Computed values

When monoclinic NaBa3O2 (P21/m, no. 11) is calculated with r2SCAN, the volume per atom is 43.3 Å³/atom.

We ran r2SCAN+rVV10 on orthorhombic Cu3VTe2Se2 (Cmm2, no. 35) and found that its bulk modulus B is 40 GPa.

When orthorhombic Ti8Al (Cmcm, no. 63) is calculated with r2SCAN, the bulk modulus B is 119 GPa.

We ran r2SCAN on antiperovskite Sc3InC (Pm-3m) and found that its magnetization M is 0.00 μ_B/atom.

When hexagonal Zr5CuIn3 (P-62m, no. 189) is calculated with r2SCAN, the formation energy is -0.34 eV/atom.

We ran Boltzmann equation in PET-MAD, on a structure that the potential relaxed and DFT didn't on monoclinic Al4GeO8 (C2/m, no. 12) (temperature: 300, grain: 20) and found that its average lattice thermal conductivity at 300 K for a grain size of 20 nm (BTE, machine-learning potential) is 9.55 W m⁻¹ K⁻¹.

When tetragonal Sc3ZrCu2 (P4/mmm, no. 123) is calculated with r2SCAN+rVV10, the shear modulus μ is 44 GPa and the Young's modulus (Y) is 112 GPa.

When VO2(M1) (P21/c) is calculated with r2SCAN, the formation energy is -2.64 eV/atom. Experiment gives VO2 (P21/c) a formation enthalpy of -2.465 eV/atom (α, 298 K).